Mo1 S2, 2D form / vdW-DF-cx / calculated lowest direct bandgap: 1.798 eV
S1 Se1 W1, 2D form, bilayer, parallel stacking, S over W / DFT-LDA / calculated lowest direct bandgap: 1.366 eV